Calculated properties

Task: estimate the DFT (PBE) result for a (101̄1)-oriented surface of rhombohedral cobalt monoaluminide (R3̄m, No. 166) (d_slab = 7.0 Å).
Answer: net spin moment 0.61 μB/atom

Task: estimate the HSE06 hybrid DFT result for a sheet of NaTiWO4 (P3m1) (2 layers).
Answer: net spin moment 0.11 μB/atom

Q: What does DFT-LDA give for orthorhombic lead(II) chromate (Cmmm, No. 65)?
A: The net spin moment is 0.33 μB/atom.

Task: estimate the DFT-LDA result for a (110)-oriented surface of cubic triiron aluminide (Fm3̄m, No. 225) (d_slab = 4.0 Å).
Answer: net spin moment 1.60 μB/atom

Task: estimate the DFT (PBEsol) result for a (110)-oriented surface of tetragonal RuCoAl₂ (P4/mmm, No. 123) (d_slab = 6.2 Å).
Answer: net spin moment 0.16 μB/atom

Task: estimate the DFT (PBE) result for a (110)-oriented surface of tetragonal RhCoAl₂ (P4/mmm, No. 123) (d_slab = 8.3 Å).
Answer: net spin moment 0.07 μB/atom

Q: What does DFT (PBE) give for tetragonal FeRuZnGe (I4/mmm, No. 139)?
A: The net spin moment is 0.37 μB/atom.

Q: What does DFT (PBE) give for orthorhombic MnFeCo₂P₂ (Pmn2₁, No. 31)?
A: The net spin moment is 0.83 μB/atom.

Q: What does PBE+D3(BJ) give for monoclinic VPtSSe₃ (Pm, No. 6)?
A: The net spin moment is 0.16 μB/atom.

Q: What does DFT (PBE) give for a (112̄0)-oriented surface of rhombohedral NaCrSe₂ (R3̄m, No. 166) (d_slab = 3.8 Å)?
A: The net spin moment is 0.75 μB/atom.

Q: What does DFT (PBEsol) give for a (010)-oriented surface of orthorhombic Mn₃Pd₂Au (Cmmm, No. 65) (d_slab = 18.1 Å)?
A: The net spin moment is 2.14 μB/atom.

Task: estimate the WC result for the (001) surface of CoFe (Cmme) (7.9 Å film).
Answer: net spin moment 2.23 μB/atom

Q: What does DFT (PBEsol) give for a (001)-oriented surface of tetragonal cobalt(II) tantalate (P4₂/mnm, No. 136) (d_slab = 4.5 Å)?
A: The net spin moment is 0.33 μB/atom.

Q: What does DFT (PBE) give for tetragonal Mn₂CoAu (P4/mmm, No. 123) (remark: not the ground state)?
A: The net spin moment is 2.22 μB/atom.

Q: What does DFT (PBE) give for monoclinic LaYCo₄Au₄As₄ (Pm, No. 6)?
A: The net spin moment is 0.09 μB/atom.

Q: What does DFT (PBE) give for a (101̄0)-oriented surface of rhombohedral NiPt (R3̄m, No. 166) (d_slab = 6.3 Å)?
A: The net spin moment is 0.55 μB/atom.

Task: estimate the DFT (PBEsol) result for the (100) surface of tetragonal BaFe2As2 (I4/mmm) (7.8 Å film).
Answer: net spin moment 0.52 μB/atom

Q: What does DFT-LDA give for a (0001)-oriented surface of rhombohedral Fe₃Co₂ (R3̄m, No. 166) (d_slab = 4.1 Å)?
A: The net spin moment is 2.27 μB/atom.

Q: What does DFT-LDA give for MnAsO4 (Cmcm)?
A: The net spin moment is 0.67 μB/atom.

Task: estimate the DFT (PBEsol) result for the (100) surface of CsCrCl3 (C2/m) (12.4 Å film) (remark: not the ground state).
Answer: net spin moment 0.80 μB/atom

Task: estimate the DFT (PBEsol) result for orthorhombic Zr₂CoNi₃Si₄ (C222, No. 21).
Answer: net spin moment 0.09 μB/atom

Task: estimate the HSE06 hybrid DFT result for the (001) surface of HfVO4 (P21) (14.9 Å film).
Answer: net spin moment 0.17 μB/atom

Task: estimate the DFT-LDA result for trigonal TiCo₆Si₃Ge₃ (P3m1, No. 156).
Answer: net spin moment 0.00 μB/atom

Task: estimate the WC result for a (110)-oriented surface of L10 NiFe (d_slab = 8.9 Å).
Answer: net spin moment 1.71 μB/atom

Q: What does DFT (PBEsol) give for hexagonal PdNi (P6̄m2, No. 187)?
A: The net spin moment is 0.53 μB/atom.

Q: What does BLYP give for a (110)-oriented surface of tetragonal Fe₂CoNi (P4/mmm, No. 123) (d_slab = 4.0 Å) (remark: doubtful: the cells may differ in a second way, such as a distortion that only some of them made, so their differences needn't come from the stated change)?
A: The net spin moment is 2.01 μB/atom.

Task: estimate the DFT (PBE) result for cementite (Fe3C) (Pnma).
Answer: net spin moment 1.38 μB/atom
Measurements on it find a saturation moment per atom of 1.2 μB (cementite, 291 K, average per Fe atom at 18 C).

Task: estimate the r2SCAN+rVV10 result for a (101̄0)-oriented surface of C14 ZrMn₂ (P6₃/mmc, No. 194) (d_slab = 4.2 Å).
Answer: net spin moment 1.68 μB/atom

Q: What does r2SCAN meta-GGA give for monoclinic Ta₂TiVO₈ (Cm, No. 8)?
A: The net spin moment is 0.22 μB/atom.

Task: estimate the DFT (PBEsol) result for Pb4FeRuTa2O12 (I4/mmm).
Answer: net spin moment 0.30 μB/atom

Q: What does revPBE give for a (110)-oriented surface of orthorhombic Fe₂CoCu (Pmmm, No. 47) (d_slab = 8.3 Å)?
A: The net spin moment is 1.75 μB/atom.

Q: What does DFT-LDA give for a (110) surface slab of iron rhodium (t ≈ 10 Å, outermost Fe atoms replaced with Al)?
A: The net spin moment is 1.27 μB/atom.